Computed values

HSE06 ΔSCF on r2SCAN geometries predicts that a metal with a share of the trapped electrons at interstitial H (charge -1; with two electrons trapped on metals) in amorphous InGaZnO4 (cooled at 270 K/ps) (remark: not checked against measurements; a learned potential made the glass; without the cell's charged background, about 0.2 eV higher per unit of positive charge; most sites may ionize in a larger cell; some sites include a lasting rearrangement of the glass; most sites are probably less stable than at charge +1) has a Zn 2p binding energy minus its mean value in the defect-free film (averaged over 7 Zn sites) of -0.29 eV, a lowest shift in Zn 2p core-electron binding energy (ΔCEBE) among 7 zinc sites, measured from the zinc mean in the defect-free film of -0.68 eV and a XPS binding-energy shift of Zn 2p from the zinc average in the defect-free film (highest value among 7 sites where the probed atom is Zn) of 0.36 eV.